Calculated properties

When MnFeB (space group Pnma) is calculated with r²SCAN + spin-orbit coupling, the magnetocrystalline anisotropy K is 0.077 MJ/m³, the magnetic anisotropy energy (MAE) is 0.0069 meV per magnetic atom, the anisotropy field is 0.10 T, the hardness parameter κ is 0.17 and the theoretical limit of the magnetic energy product (BH)_max is 146 kJ/m³.
We ran r²SCAN + spin-orbit coupling on RbGdS2 (space group R-3m) and found that its magnetocrystalline anisotropy K is 0.038 MJ/m³ and its magnetic anisotropy energy (MAE) is 0.026 meV per magnetic atom.